First-principles data

When Ti on Hf's site next to a vacancy of Hf in HfSiO4 [I41/amd] is calculated with PBE0, the E(2−/0) - E<sub>VBM</sub> is 2.19 eV.
When a F vacancy defect in SrTaF<sub>7</sub> [P2<sub>1</sub>/m] (site 2e at 0.65 0.25 0.05) is calculated with HSE06 (remark: further charges may be stable), the E(0/1+) - E<sub>VBM</sub> is 6.42 eV and the E<sub>CBM</sub> - E(0/1+) is 1.42 eV.
When Sc substituting for Si in 4H-SiC is calculated with HSE06, the E(1−/0) - E<sub>VBM</sub> is 0.47 eV and the E<sub>CBM</sub> - E(1−/0) is 2.67 eV. Experimentally, SiC (6H, P63mc) has a defect level above the valence band of 0.24 eV (for Sc, acceptor, thermal ionisation). Experimentally, SiC (phase not stated) has a defect level above the valence band of 0.5 eV (for Sc, acceptor, thermal activation energy at low concentration).
When H in an interstitial position in WOF<sub>4</sub> [I4] is calculated with HSE06 (remark: further charges may be stable), the E(0/1+) - E<sub>VBM</sub> is 4.83 eV and the E<sub>CBM</sub> - E(0/1+) is 1.45 eV.
We ran HSE06 on Ge substituting for In in RuIn<sub>3</sub> [P4<sub>2</sub>/mnm] (site 4c at 0 0.5 0) and found that its E(0/1+) - E<sub>VBM</sub> is 0.56 eV and its E<sub>CBM</sub> - E(0/1+) is 0.00 eV.
We ran r2SCAN on a Nb–C defect pair (Nb<sub>W</sub>–C<sub>S</sub>) in 2H-WS<sub>2</sub> [P6<sub>3</sub>/mmc] and found that its E(2−/1−) - E<sub>VBM</sub> is 0.89 eV.
We ran HSE06 on S on P's site in Sr5P8 [C2/m] (site 4i at 0.29 0 0.74) (remark: further charges may be stable) and found that its E(1−/1+) - E<sub>VBM</sub> is 1.23 eV and its E<sub>CBM</sub> - E(1−/1+) is 0.64 eV.
When a Ga vacancy defect in CaGa<sub>2</sub>O<sub>4</sub> [Pna2<sub>1</sub>] (site 4a at 0.15 0.24 0.35) is calculated with HSE06, the E(2+/3+) - E<sub>VBM</sub> is 0.86 eV, the E<sub>CBM</sub> - E(2+/3+) is 4.01 eV, the E(1+/2+) - E<sub>VBM</sub> is 0.94 eV, the E<sub>CBM</sub> - E(1+/2+) is 3.93 eV, the E(1−/1+) - E<sub>VBM</sub> is 2.40 eV and the E<sub>CBM</sub> - E(1−/1+) is 2.47 eV.